Relaxed structures from a DFT study of an O vacancy holding one H in amorphous Sn-Zn oxide (Sn:Zn = 1:1)

They can include metastable forms and reference structures, such as a clean host or a free molecule. Learned potentials proposed many of the starting structures, and made any amorphous part.

A periodic cell (HO92Sn31Zn31, charge +1), relaxed in r2SCAN:
155
Lattice="12.5243 0 0 0 12.5243 0 0 0 12.5243" pbc="T T T"
Sn 11.836 5.89 0.036
O 8.667 7.924 0.031
O 1.013 12.156 0.032
Sn 5.979 1.812 0.13
Zn 4.88 5.528 0.104
O 7.811 3.048 0.166
O 0.988 6.922 0.211
Zn 1.122 10.211 0.21
Sn 4.237 8.708 0.257
Zn 8.346 11.42 0.285
O 9.884 0.194 0.4
O 3.942 1.362 0.398
O 6.214 8.832 0.39
O 1.456 2.231 0.93
O 10.914 7.496 0.951
Zn 2.449 0.356 1.117
Sn 3.244 3.173 1.146
O 5.24 3.735 1.213
O 4.014 6.944 1.239
O 12.227 4.841 1.642
Zn 2.044 6.259 1.608
O 10.216 2.609 1.944
Sn 12.342 2.928 1.895
Zn 8.517 3.755 1.906
Sn 9.071 7.326 1.996
Zn 11.708 8.962 1.951
O 6.399 1.577 2.104
O 0.784 9.91 2.067
O 7.894 10.829 2.106
O 4.302 9.543 2.196
Zn 6.417 9.504 2.213
Sn 10.209 0.652 2.354
O 2.438 4.545 2.359
O 9.341 5.443 2.356
O 12.197 0.924 2.551
O 10.872 11.288 2.677
O 7.245 7.748 2.769
O 2.345 11.985 2.838
O 10.002 8.867 2.878
Zn 6.841 12.487 2.935
O 3.707 2.363 3.139
Zn 4.067 7.574 3.126
O 2.138 7.359 3.204
Sn 0.371 11.527 3.202
Sn 5.703 3.176 3.293
O 8.696 0.313 3.581
O 7.567 3.887 3.6
Sn 9.21 10.502 3.688
Sn 3.753 10.849 3.739
O 0.407 3.235 3.844
O 5.717 11.182 3.791
Sn 2.629 3.821 4.232
Zn 8.959 5.078 4.341
O 4.571 4.558 4.359
O 0.074 9.879 4.535
O 9.107 7.031 4.692
O 12.102 7.027 4.744
O 5.146 7.534 4.675
Sn 1.241 8.203 4.692
Zn 12.44 4.994 4.801
Sn 7.166 7.714 4.805
O 2.95 9.425 4.843
O 7.807 9.619 4.84
O 5.924 2.033 4.954
O 0.234 12.428 5.076
Zn 12.254 1.841 5.156
Zn 4.201 1.332 5.25
O 1.786 5.25 5.302
O 10.005 11.438 5.292
O 3.625 12.068 5.388
Zn 9.032 0.637 5.558
Zn 6.48 10.845 5.621
O 10.6 4.989 5.67
O 10.35 1.958 5.828
O 2.663 2.436 5.755
Zn 5.067 5.593 5.891
O 6.976 6.148 6.037
Sn 10.592 7.156 6.092
Sn 11.693 10.812 6.112
Zn 3.985 8.366 6.226
Zn 1.948 12.117 6.195
O 7.332 12.498 6.222
Zn 6.865 2.808 6.396
O 10.608 9.14 6.545
O 0.104 3.175 6.594
O 1.804 7.831 6.587
O 5.622 9.406 6.642
Sn 10.672 3.516 7.139
Zn 2.079 5.909 7.094
O 0.965 10.582 7.13
O 8.561 3.721 7.322
O 5.854 4.292 7.336
O 3.983 6.575 7.259
Sn 1.827 2.593 7.613
O 9.136 6.787 7.599
O 1.217 0.674 7.683
O 11.837 7.182 7.834
Sn 7.479 5.588 7.941
O 7.887 10.399 7.947
Zn 0.7 8.578 7.962
O 11.182 11.418 8.027
Zn 9.703 9.912 8.138
O 6.572 1.803 8.167
Sn 7.189 12.346 8.197
O 3.723 2.146 8.357
O 1.777 4.439 8.359
Sn 6.22 9.356 8.536
O 11.201 2.34 8.78
O 6.298 7.163 8.766
Zn 8.309 2.501 8.942
O 10.722 4.843 8.876
Sn 0.672 11.631 8.908
Zn 10.624 0.515 9.012
Sn 5.308 3.235 9.019
O 4.15 8.924 8.999
O 8.746 0.557 9.139
O 5.705 11.384 9.134
Sn 10.388 6.825 9.227
Sn 4.278 6.803 9.265
O 7.079 4.266 9.61
O 1.156 9.639 9.583
O 4.242 4.801 9.733
O 9.957 8.805 9.687
O 2.554 11.976 9.786
O 2.315 6.61 9.858
Zn 3.462 1.217 10.133
O 8.541 6.393 10.21
Sn 3.108 10.127 10.21
O 12.076 0.018 10.3
O 1.887 2.449 10.329
Sn 11.229 3.586 10.409
Sn 2.22 4.528 10.368
O 6.966 9.343 10.395
O 9.24 2.975 10.55
O 5.245 2.106 10.745
O 11.562 7.249 10.902
O 0.277 4.722 11.018
Zn 1.157 7.67 10.973
Zn 6.143 11.106 11.1
O 4.878 7.307 11.193
Sn 8.223 4.642 11.296
Sn 6.982 7.631 11.42
Zn 0.77 1.427 11.549
Sn 10.286 8.775 11.672
O 4.405 10.508 11.678
H 9.119 10.367 11.795
O 10.218 4.872 11.867
O 2.392 9.043 11.85
O 11.574 2.322 11.993
Zn 11.541 11.932 12.092
O 6.855 0.002 12.192
O 3.143 4.55 12.177
Zn 9.568 2.015 12.26
O 6.844 5.767 12.251
O 11.674 10.002 12.325

A periodic cell (HO92Sn31Zn31, charge +1), relaxed in HSE06:
155
Lattice="12.5243 0 0 0 12.5243 0 0 0 12.5243" pbc="T T T"
Sn 11.831 5.866 0.028
O 1.01 12.164 0.019
Sn 5.975 1.816 0.135
Zn 4.881 5.536 0.12
O 8.662 7.974 0.051
O 7.804 3.057 0.162
O 0.973 6.892 0.223
Sn 4.236 8.703 0.248
Zn 1.118 10.22 0.212
Zn 8.35 11.425 0.275
O 9.889 0.197 0.394
O 3.942 1.382 0.42
O 6.202 8.822 0.392
O 10.906 7.478 0.933
O 1.443 2.242 0.955
Zn 2.431 0.37 1.125
Sn 3.239 3.178 1.147
O 5.226 3.741 1.231
O 3.999 6.961 1.238
O 12.21 4.812 1.623
Zn 2.041 6.264 1.629
O 10.246 2.592 1.937
Zn 8.536 3.758 1.902
Zn 11.69 8.972 1.918
Sn 12.358 2.927 1.954
Sn 9.077 7.33 1.977
O 6.387 1.585 2.099
O 0.767 9.918 2.066
O 7.899 10.831 2.106
O 4.298 9.549 2.184
Zn 6.423 9.503 2.206
Sn 10.225 0.639 2.333
O 2.425 4.531 2.366
O 9.335 5.462 2.363
O 12.2 0.913 2.569
O 10.877 11.282 2.676
O 7.269 7.748 2.767
O 2.336 11.961 2.832
O 9.996 8.859 2.869
Zn 6.85 12.495 2.931
Zn 4.049 7.615 3.134
O 3.707 2.374 3.15
O 2.126 7.348 3.236
Sn 0.367 11.516 3.21
Sn 5.708 3.186 3.283
O 8.72 0.313 3.558
O 7.562 3.898 3.579
Sn 9.209 10.493 3.669
Sn 3.749 10.843 3.729
O 5.702 11.194 3.782
O 0.41 3.235 3.873
Sn 2.646 3.834 4.234
Zn 8.959 5.091 4.337
O 4.577 4.558 4.352
O 0.091 9.876 4.544
O 9.114 7.038 4.726
O 5.17 7.554 4.67
Sn 1.24 8.202 4.713
O 12.112 7.027 4.799
Sn 7.181 7.711 4.788
O 2.963 9.408 4.821
O 7.798 9.616 4.815
O 5.916 2.037 4.932
Zn 12.453 4.989 4.859
O 0.22 12.414 5.074
Zn 4.176 1.33 5.163
Zn 12.245 1.836 5.181
O 1.804 5.233 5.325
O 10.007 11.405 5.269
O 3.604 12.069 5.352
Zn 9.05 0.614 5.538
Zn 6.478 10.846 5.613
O 2.666 2.448 5.744
O 10.601 4.992 5.693
O 10.344 1.961 5.838
Zn 5.071 5.61 5.882
O 6.979 6.152 6.019
Sn 10.59 7.151 6.119
Sn 11.69 10.801 6.106
Zn 4.003 8.38 6.232
Zn 1.941 12.117 6.187
O 7.342 12.496 6.235
Zn 6.82 2.784 6.41
O 0.096 3.172 6.618
O 1.803 7.84 6.596
O 10.623 9.133 6.557
O 5.611 9.442 6.673
Sn 10.657 3.516 7.14
Zn 2.101 5.914 7.11
O 0.959 10.593 7.123
O 8.554 3.726 7.318
O 5.85 4.292 7.338
O 3.992 6.586 7.27
Sn 1.846 2.604 7.589
O 9.123 6.766 7.62
O 1.245 0.689 7.688
Sn 7.463 5.578 7.91
O 11.809 7.182 7.853
Zn 0.682 8.575 7.964
O 7.888 10.396 7.966
O 11.19 11.421 8.001
Zn 9.71 9.913 8.145
O 6.569 1.803 8.187
Sn 7.199 12.342 8.199
O 3.729 2.179 8.362
O 1.791 4.424 8.367
Sn 6.224 9.359 8.548
O 6.302 7.16 8.746
O 11.153 2.354 8.772
Zn 8.316 2.499 8.932
O 10.712 4.849 8.878
Sn 0.691 11.634 8.89
Zn 10.633 0.511 8.994
Sn 5.318 3.246 9.032
O 4.161 8.917 9.024
O 8.75 0.553 9.124
O 5.726 11.389 9.135
Sn 10.37 6.818 9.241
Sn 4.298 6.798 9.273
O 7.079 4.311 9.598
O 1.163 9.656 9.566
O 4.246 4.801 9.733
O 9.968 8.798 9.696
O 2.569 11.956 9.766
O 2.336 6.591 9.863
Zn 3.461 1.219 10.105
Sn 3.096 10.109 10.206
O 8.555 6.429 10.277
O 12.085 12.515 10.268
O 1.912 2.451 10.363
Sn 11.211 3.594 10.395
Sn 2.226 4.513 10.37
O 6.952 9.329 10.402
O 9.215 3.001 10.544
O 5.256 2.125 10.757
O 11.553 7.231 10.904
O 0.274 4.711 11.002
Zn 1.181 7.625 10.997
Zn 6.118 11.114 11.099
O 4.894 7.301 11.194
Sn 8.218 4.653 11.289
Sn 6.992 7.633 11.435
Zn 0.76 1.441 11.551
Sn 10.291 8.753 11.667
O 4.388 10.486 11.67
O 2.387 9.038 11.849
H 9.136 10.371 11.767
O 11.552 2.3 11.915
O 10.215 4.86 11.866
Zn 11.538 11.914 12.057
O 6.838 0.005 12.203
O 3.144 4.541 12.177
Zn 9.573 2.029 12.251
O 6.855 5.774 12.256
O 11.661 9.984 12.329

A periodic cell (HO92Sn31Zn31, net moment 1 μB), relaxed in r2SCAN:
155
Lattice="12.5243 0 0 0 12.5243 0 0 0 12.5243" pbc="T T T"
Sn 11.85 5.899 0.016
O 8.679 7.941 0.034
O 1.023 12.158 0.023
Sn 5.995 1.811 0.108
Zn 4.894 5.53 0.09
O 7.82 3.051 0.152
O 1.005 6.929 0.183
Sn 4.248 8.71 0.24
Zn 1.14 10.214 0.195
Zn 8.361 11.424 0.267
O 9.895 0.2 0.386
O 3.956 1.363 0.373
O 6.225 8.838 0.374
O 1.47 2.232 0.909
O 10.928 7.497 0.941
Zn 2.467 0.356 1.1
Sn 3.257 3.174 1.125
O 5.251 3.74 1.2
O 4.026 6.944 1.222
O 12.245 4.853 1.625
Zn 2.056 6.262 1.583
O 10.219 2.619 1.923
Sn 12.348 2.935 1.861
Zn 8.521 3.76 1.895
Zn 11.723 8.966 1.936
Sn 9.086 7.33 1.995
O 6.406 1.576 2.086
O 0.804 9.909 2.053
O 7.904 10.832 2.085
O 4.314 9.539 2.184
Zn 6.427 9.508 2.199
Sn 10.215 0.662 2.343
O 2.453 4.55 2.337
O 9.348 5.446 2.352
O 12.205 0.935 2.538
O 10.884 11.296 2.659
O 7.253 7.755 2.759
O 2.361 11.994 2.825
O 10.018 8.875 2.865
Zn 6.85 12.486 2.914
O 3.709 2.36 3.117
Zn 4.073 7.579 3.108
O 2.143 7.361 3.183
Sn 0.385 11.533 3.183
Sn 5.706 3.174 3.275
O 8.7 0.31 3.57
O 7.571 3.884 3.59
Sn 9.221 10.513 3.671
Sn 3.763 10.852 3.726
O 0.418 3.244 3.818
O 5.729 11.18 3.775
Sn 2.628 3.818 4.209
O 4.572 4.551 4.341
Zn 8.952 5.084 4.337
O 0.085 9.885 4.518
O 9.116 7.043 4.675
O 12.108 7.031 4.723
O 5.148 7.52 4.661
Sn 1.249 8.206 4.673
Zn 12.443 5.001 4.773
Sn 7.169 7.725 4.796
O 2.962 9.422 4.828
O 7.822 9.627 4.827
O 5.928 2.028 4.935
Zn 12.265 1.847 5.128
O 0.249 12.434 5.063
Zn 4.205 1.333 5.242
O 1.79 5.253 5.28
O 10.018 11.445 5.28
O 3.639 12.064 5.384
Zn 9.042 0.642 5.543
Zn 6.492 10.851 5.605
O 2.664 2.433 5.735
O 10.605 4.995 5.654
O 10.363 1.962 5.803
Zn 5.074 5.593 5.865
O 6.995 6.127 5.995
Sn 10.601 7.161 6.076
Sn 11.707 10.819 6.097
Zn 3.995 8.363 6.21
Zn 1.957 12.12 6.185
O 7.342 12.503 6.207
Zn 6.879 2.8 6.374
O 10.623 9.145 6.532
O 0.113 3.178 6.573
O 1.81 7.831 6.57
O 5.647 9.393 6.612
Sn 10.682 3.517 7.12
Zn 2.087 5.91 7.072
O 0.975 10.581 7.119
O 3.992 6.572 7.237
O 8.569 3.715 7.299
O 5.858 4.286 7.31
Sn 1.831 2.593 7.598
O 9.14 6.795 7.583
O 1.22 0.674 7.672
O 11.843 7.181 7.821
Sn 7.484 5.582 7.908
Zn 0.707 8.58 7.946
O 7.9 10.402 7.93
O 11.19 11.424 8.016
Zn 9.718 9.921 8.122
O 6.582 1.805 8.15
Sn 7.197 12.348 8.183
O 3.73 2.145 8.335
O 1.785 4.443 8.339
Sn 6.237 9.351 8.514
O 6.31 7.161 8.733
O 11.219 2.343 8.765
Zn 8.318 2.505 8.929
O 10.72 4.845 8.863
Sn 0.678 11.632 8.902
Zn 10.632 0.521 9.004
Sn 5.315 3.235 8.996
O 4.164 8.925 8.971
O 8.754 0.559 9.129
O 5.71 11.379 9.112
Sn 4.291 6.806 9.245
Sn 10.391 6.83 9.213
O 7.093 4.271 9.591
O 1.161 9.635 9.572
O 4.253 4.803 9.712
O 9.968 8.814 9.673
O 2.327 6.614 9.84
O 2.559 11.984 9.779
Zn 3.471 1.222 10.121
O 8.554 6.413 10.22
Sn 3.125 10.132 10.188
O 12.08 0.026 10.295
O 1.894 2.455 10.311
Sn 2.231 4.535 10.349
Sn 11.24 3.589 10.396
O 6.979 9.343 10.377
O 9.253 2.975 10.537
O 5.255 2.107 10.721
O 11.57 7.256 10.886
Zn 1.164 7.687 10.944
O 0.287 4.729 10.998
Zn 6.154 11.103 11.08
O 4.895 7.31 11.174
Sn 8.234 4.647 11.283
Sn 7 7.634 11.412
Zn 0.78 1.428 11.533
Sn 10.294 8.781 11.661
O 4.417 10.513 11.665
O 2.406 9.048 11.83
H 9.135 10.374 11.773
O 10.232 4.874 11.853
O 11.592 2.336 11.993
Zn 11.553 11.935 12.089
O 6.87 0 12.169
O 3.157 4.553 12.157
O 6.856 5.771 12.246
Zn 9.581 2.025 12.255
O 11.686 10.003 12.319

A periodic cell (HO92Sn31Zn31, net moment 1 μB), relaxed in HSE06:
155
Lattice="12.5243 0 0 0 12.5243 0 0 0 12.5243" pbc="T T T"
Sn 11.844 5.874 0.01
O 8.674 7.976 0.04
O 1.022 12.166 0.007
Sn 5.99 1.814 0.113
O 7.813 3.059 0.146
Zn 4.895 5.537 0.109
O 0.988 6.899 0.198
Sn 4.246 8.706 0.233
Zn 1.131 10.223 0.197
Zn 8.365 11.431 0.259
O 9.902 0.201 0.379
O 3.957 1.384 0.401
O 6.213 8.824 0.375
O 1.459 2.244 0.936
O 10.919 7.481 0.921
Zn 2.45 0.369 1.107
Sn 3.253 3.18 1.129
O 5.237 3.75 1.222
O 4.011 6.961 1.223
O 12.227 4.824 1.608
Zn 2.052 6.267 1.606
O 10.249 2.601 1.915
Sn 12.366 2.933 1.924
Zn 8.541 3.761 1.889
Zn 11.705 8.973 1.907
Sn 9.089 7.332 1.968
O 6.396 1.587 2.082
O 0.783 9.916 2.05
O 7.909 10.833 2.085
O 4.311 9.547 2.172
Zn 6.434 9.505 2.19
Sn 10.232 0.647 2.321
O 2.439 4.537 2.346
O 9.344 5.463 2.352
O 12.207 0.922 2.554
O 10.886 11.288 2.658
O 7.277 7.75 2.752
O 2.351 11.967 2.816
O 10.008 8.864 2.855
Zn 6.859 12.497 2.913
O 3.713 2.374 3.132
Zn 4.059 7.616 3.118
O 2.135 7.35 3.216
Sn 0.379 11.521 3.19
Sn 5.714 3.187 3.268
O 8.725 0.312 3.546
O 7.569 3.898 3.569
Sn 9.219 10.5 3.652
Sn 3.761 10.846 3.716
O 0.422 3.243 3.848
O 5.715 11.197 3.767
Sn 2.648 3.835 4.215
O 4.581 4.557 4.337
Zn 8.963 5.093 4.327
O 0.101 9.88 4.527
O 9.124 7.044 4.706
O 5.175 7.546 4.655
Sn 1.249 8.205 4.695
Zn 12.459 4.994 4.831
O 12.12 7.031 4.775
Sn 7.188 7.717 4.776
O 2.974 9.409 4.806
O 7.811 9.62 4.8
O 5.923 2.038 4.916
O 0.233 12.419 5.061
Zn 4.184 1.333 5.154
Zn 12.255 1.841 5.154
O 1.81 5.237 5.304
O 10.019 11.412 5.256
O 3.617 12.069 5.346
Zn 9.059 0.618 5.523
Zn 6.49 10.851 5.596
O 2.671 2.449 5.726
O 10.61 4.995 5.675
O 10.355 1.965 5.815
Zn 5.081 5.608 5.863
O 6.994 6.144 5.994
Sn 10.601 7.156 6.101
Sn 11.702 10.808 6.091
Zn 4.013 8.379 6.215
Zn 1.95 12.119 6.177
O 7.352 12.5 6.219
Zn 6.838 2.784 6.391
O 10.636 9.137 6.541
O 0.106 3.174 6.596
O 1.811 7.84 6.578
O 5.627 9.437 6.648
Sn 10.669 3.517 7.122
Zn 2.108 5.916 7.09
O 0.968 10.592 7.111
O 4.001 6.585 7.25
O 8.566 3.723 7.3
O 5.858 4.29 7.318
Sn 1.851 2.604 7.574
O 9.134 6.775 7.601
O 1.249 0.689 7.675
O 11.821 7.184 7.837
Sn 7.474 5.578 7.891
Zn 0.693 8.579 7.949
O 7.899 10.399 7.949
O 11.197 11.426 7.989
Zn 9.722 9.918 8.128
O 6.579 1.804 8.168
Sn 7.207 12.344 8.184
O 3.735 2.177 8.341
O 1.799 4.428 8.348
Sn 6.235 9.358 8.527
O 6.312 7.162 8.724
O 11.172 2.356 8.756
Zn 8.323 2.502 8.92
O 10.72 4.852 8.863
Sn 0.696 11.635 8.881
Zn 10.64 0.516 8.984
Sn 5.324 3.246 9.011
O 4.172 8.919 9
O 8.757 0.555 9.114
O 5.731 11.387 9.114
Sn 10.379 6.822 9.224
Sn 4.307 6.802 9.255
O 7.09 4.307 9.583
O 1.167 9.654 9.557
O 4.255 4.804 9.713
O 9.978 8.804 9.679
O 2.345 6.596 9.844
O 2.574 11.962 9.755
Zn 3.471 1.221 10.091
Sn 3.11 10.115 10.188
O 1.92 2.456 10.343
O 8.565 6.434 10.263
O 12.089 12.522 10.261
Sn 11.224 3.597 10.38
Sn 2.236 4.52 10.353
O 6.965 9.332 10.384
O 9.231 3 10.53
O 5.262 2.123 10.735
O 11.561 7.239 10.888
O 0.285 4.719 10.985
Zn 1.186 7.642 10.97
Zn 6.129 11.112 11.08
O 4.904 7.306 11.177
Sn 8.228 4.655 11.276
Sn 7.003 7.636 11.419
Zn 0.773 1.443 11.536
Sn 10.298 8.761 11.653
O 4.399 10.492 11.658
O 10.227 4.865 11.849
O 2.399 9.043 11.832
H 9.145 10.371 11.752
O 11.571 2.314 11.914
Zn 11.552 11.921 12.053
O 6.852 0.002 12.18
Zn 9.588 2.038 12.245
O 3.158 4.544 12.159
O 6.865 5.778 12.244
O 11.67 9.987 12.316

A periodic cell (HO92Sn31Zn31, net moment 1 μB), relaxed in r2SCAN:
155
Lattice="12.5243 0 0 0 12.5243 0 0 0 12.5243" pbc="T T T"
Zn 1.046 10.43 0.098
O 7.517 6.013 0.245
Sn 4.353 8.723 0.179
Sn 6.091 2.356 0.254
Zn 5.479 5.934 0.316
O 0.977 6.939 0.265
O 9.64 0.181 0.465
O 4.146 1.69 0.463
O 8.07 3.141 0.461
O 6.264 9.032 0.553
O 10.843 7.326 0.734
O 1.537 2.216 0.889
Zn 7.725 12.12 0.889
Zn 2.685 0.468 1.037
Sn 3.245 3.376 1.133
O 5.305 4.086 1.275
O 4.176 7.065 1.351
Zn 2.234 6.364 1.545
O 12.182 4.71 1.623
Sn 8.758 7.187 1.582
Sn 12.403 2.801 1.855
Zn 11.613 8.775 1.941
O 0.624 9.875 1.884
O 10.331 2.539 2.083
O 7.922 10.727 2.096
Zn 8.709 3.761 2.169
O 12.237 0.744 2.328
O 6.422 1.793 2.261
O 4.309 9.667 2.265
Sn 10.21 0.567 2.371
O 2.406 4.663 2.405
O 9.399 5.533 2.448
Zn 6.327 9.648 2.442
O 7.119 7.665 2.714
O 9.866 8.64 2.703
O 10.815 11.2 2.701
O 2.333 11.982 2.742
O 3.74 2.536 3.075
Sn 0.371 11.445 3.105
O 2.188 7.45 3.163
Zn 4.092 7.805 3.198
Sn 5.676 3.329 3.413
O 8.638 0.391 3.561
Sn 9.192 10.283 3.599
Zn 6.654 0.574 3.783
O 0.422 3.141 3.801
O 7.576 3.941 3.783
Sn 3.755 11.014 3.8
O 5.723 11.382 3.848
Sn 2.593 3.8 4.241
Zn 8.986 5.176 4.376
O 0.044 9.818 4.435
O 4.531 4.543 4.584
O 12.134 7.024 4.646
Zn 12.416 4.973 4.658
Sn 7.16 7.581 4.726
Sn 1.275 8.211 4.665
O 7.654 9.536 4.703
O 9.102 7.089 4.794
O 5.132 7.55 4.786
O 2.945 9.522 4.838
O 0.184 12.359 4.993
Zn 12.289 1.783 5.13
O 5.898 2.051 5.099
O 9.915 11.266 5.232
O 1.717 5.241 5.274
Zn 9.098 0.519 5.508
O 3.608 12.21 5.462
O 10.623 4.958 5.614
Zn 6.446 10.75 5.633
O 2.494 2.389 5.71
O 10.373 1.857 5.803
Zn 4.216 1.479 5.975
Zn 5.023 5.713 5.998
O 6.982 5.977 5.978
Sn 10.675 7.12 6.038
Sn 11.662 10.747 6.026
Zn 1.896 12.105 6.181
O 7.342 12.443 6.156
Zn 3.91 8.412 6.333
Zn 6.933 2.898 6.509
O 1.868 7.836 6.541
O 10.664 9.07 6.532
O 0.05 3.127 6.556
O 5.452 9.543 6.744
O 0.92 10.501 7.046
Sn 10.661 3.452 7.075
Zn 2.059 5.875 7.076
O 3.921 6.511 7.349
O 8.618 3.663 7.39
O 9.241 6.796 7.529
Sn 1.702 2.569 7.614
O 1.072 0.624 7.653
O 11.928 7.07 7.739
O 6.094 4.262 7.792
Sn 7.56 5.698 7.925
O 7.88 10.289 7.889
O 3.772 2.096 7.981
Zn 0.742 8.473 7.965
O 11.137 11.294 7.969
Zn 9.669 9.712 8.11
Sn 7.251 12.248 8.139
O 6.663 1.742 8.228
O 1.7 4.423 8.309
O 6.211 7.126 8.515
Sn 6.167 9.299 8.582
O 11.059 2.247 8.749
O 10.962 4.72 8.76
Sn 0.595 11.474 8.84
Zn 10.662 0.412 8.878
Zn 8.436 2.349 8.954
O 8.793 0.414 9.124
Sn 10.49 6.617 9.13
O 4.137 8.822 9.076
Sn 5.293 3.004 9.226
O 5.789 11.373 9.154
O 2.572 11.758 9.34
Sn 4.351 6.693 9.383
O 9.986 8.556 9.647
O 1.124 9.529 9.581
Zn 3.146 1.021 9.688
O 4.163 4.62 9.672
O 8.493 5.695 9.757
O 2.323 6.533 9.814
O 1.718 2.345 10.011
O 7.052 8.828 10.235
Sn 3.097 10.08 10.211
Sn 2.184 4.455 10.307
O 12.023 12.379 10.296
O 4.822 1.468 10.438
Sn 11.18 3.491 10.38
O 9.158 2.956 10.587
O 11.761 7.061 10.743
Zn 5.504 12.225 10.947
O 6.423 3.577 10.995
O 0.274 4.55 11.02
Zn 1.36 7.599 11.043
H 9.256 10.852 11.071
O 4.784 7.149 11.335
Zn 0.71 1.211 11.473
Sn 8.194 4.628 11.469
O 4.542 10.57 11.524
Sn 10.595 8.533 11.557
Zn 10.674 11.646 11.585
O 10.263 4.911 11.716
Sn 7.496 9.883 11.758
O 11.549 2.201 11.94
O 2.456 9.091 11.897
O 2.94 4.602 12.143
O 11.673 10.053 12.112
O 6.772 0.56 12.159
O 1.686 12.156 12.151
Zn 9.565 2.002 12.308
Sn 11.944 5.74 12.521
O 8.836 8.568 12.494

A periodic cell (HO92Sn31Zn31, net moment 1 μB), relaxed in HSE06:
155
Lattice="12.5243 0 0 0 12.5243 0 0 0 12.5243" pbc="T T T"
Zn 1.042 10.428 0.092
O 7.53 5.999 0.238
Sn 4.359 8.728 0.156
Sn 6.082 2.361 0.269
Zn 5.482 5.944 0.328
O 0.957 6.918 0.272
O 9.657 0.184 0.462
O 4.139 1.71 0.473
O 8.061 3.134 0.457
O 6.254 9.064 0.55
O 10.836 7.302 0.714
O 1.531 2.23 0.938
Zn 7.757 12.124 0.866
Zn 2.661 0.485 1.055
Sn 3.242 3.386 1.137
O 5.294 4.091 1.277
O 4.162 7.098 1.34
O 12.187 4.69 1.593
Zn 2.218 6.377 1.57
Sn 8.771 7.166 1.572
Sn 12.418 2.807 1.906
Zn 11.618 8.77 1.897
O 0.611 9.896 1.883
O 10.351 2.526 2.03
O 7.931 10.758 2.123
Zn 8.699 3.758 2.161
O 6.404 1.817 2.268
O 4.32 9.693 2.274
Sn 10.217 0.563 2.365
O 12.232 0.753 2.382
O 2.411 4.665 2.411
O 9.408 5.525 2.441
Zn 6.334 9.671 2.439
O 7.149 7.659 2.7
O 9.877 8.625 2.68
O 10.813 11.202 2.695
O 2.325 11.967 2.762
O 3.743 2.557 3.082
Sn 0.365 11.443 3.113
O 2.173 7.462 3.184
Zn 4.074 7.848 3.193
Sn 5.673 3.336 3.419
O 8.655 0.473 3.549
Sn 9.207 10.249 3.58
Zn 6.661 0.582 3.77
O 0.423 3.156 3.827
O 7.558 3.975 3.762
Sn 3.759 11.019 3.808
O 5.718 11.396 3.871
Sn 2.608 3.811 4.242
Zn 9.006 5.175 4.367
O 0.057 9.822 4.44
O 4.537 4.547 4.582
Zn 12.431 4.979 4.711
O 12.145 7.032 4.694
Sn 7.172 7.572 4.703
Sn 1.275 8.221 4.684
O 7.664 9.519 4.682
O 9.108 7.085 4.801
O 5.155 7.563 4.766
O 2.958 9.517 4.828
O 0.167 12.346 4.998
Zn 12.284 1.783 5.147
O 5.903 2.064 5.101
O 9.916 11.243 5.194
O 1.738 5.235 5.282
Zn 9.11 0.505 5.489
O 3.59 12.215 5.451
O 10.628 4.961 5.629
Zn 6.478 10.742 5.638
O 2.495 2.408 5.707
O 10.373 1.862 5.805
Zn 4.212 1.48 5.958
Zn 5.03 5.75 5.971
O 6.983 6.01 5.994
Sn 11.653 10.74 6.016
Sn 10.667 7.12 6.05
Zn 1.879 12.104 6.171
O 7.362 12.44 6.183
Zn 3.923 8.428 6.335
Zn 6.924 2.893 6.537
O 1.872 7.844 6.545
O 10.66 9.069 6.527
O 0.045 3.118 6.584
O 5.457 9.559 6.762
O 0.906 10.502 7.036
Sn 10.651 3.449 7.072
Zn 2.09 5.878 7.079
O 8.623 3.66 7.385
O 3.938 6.524 7.352
O 9.236 6.785 7.534
Sn 1.716 2.576 7.605
O 1.099 0.629 7.663
O 11.902 7.079 7.745
O 6.117 4.261 7.83
Sn 7.552 5.707 7.934
O 7.873 10.287 7.902
O 11.143 11.299 7.94
O 3.778 2.115 7.971
Zn 0.73 8.469 7.962
Zn 9.665 9.702 8.11
Sn 7.256 12.246 8.154
O 6.664 1.736 8.25
O 1.725 4.418 8.304
O 6.211 7.127 8.537
Sn 6.162 9.307 8.59
O 11.007 2.252 8.74
O 10.956 4.719 8.751
Sn 0.601 11.468 8.819
Zn 10.664 0.405 8.871
Zn 8.453 2.339 8.951
O 8.794 0.397 9.131
Sn 10.479 6.606 9.127
O 4.141 8.818 9.083
Sn 5.297 3.004 9.242
O 5.805 11.373 9.165
Sn 4.359 6.686 9.385
O 2.558 11.746 9.362
Zn 3.147 1.019 9.639
O 1.126 9.54 9.562
O 4.168 4.619 9.678
O 9.976 8.537 9.651
O 8.493 5.685 9.756
O 2.34 6.518 9.816
O 1.72 2.348 9.988
O 7.038 8.841 10.236
Sn 3.085 10.062 10.198
Sn 2.184 4.44 10.297
O 12.02 12.338 10.268
O 4.803 1.469 10.426
Sn 11.164 3.496 10.36
O 9.146 2.965 10.588
O 11.739 7.041 10.736
O 6.413 3.569 11.013
O 0.266 4.55 10.989
Zn 5.482 12.23 10.955
Zn 1.39 7.559 11.066
H 9.228 10.826 11.088
O 4.782 7.156 11.332
Zn 0.702 1.205 11.439
Sn 8.189 4.613 11.463
Sn 10.587 8.503 11.548
O 4.517 10.555 11.512
Zn 10.688 11.628 11.593
O 10.26 4.891 11.713
Sn 7.51 9.858 11.759
O 11.547 2.182 11.859
O 2.455 9.085 11.886
O 2.915 4.572 12.132
O 11.655 10.014 12.115
O 6.732 0.558 12.189
O 1.649 12.174 12.181
Zn 9.6 2.032 12.328
Sn 11.939 5.716 12.501
O 8.838 8.544 12.492
